Within B3LYP-D4/C-PCM with no outer waters, [Sr(C₆H₄O₂)(H₂O)₆] in water (distorted dodecahedral, singlet, ligand bound by 2 phenolic O; ligand, in any protonation state: catecholate) is found to have a shortest bond length from Sr to the ligand's phenolic O of 2.494 Å, a longest bond length from Sr to the ligand's phenolic O of 2.645 Å, a shortest bond length from Sr to water of 2.577 Å and a longest bond length from Sr to water of 2.718 Å.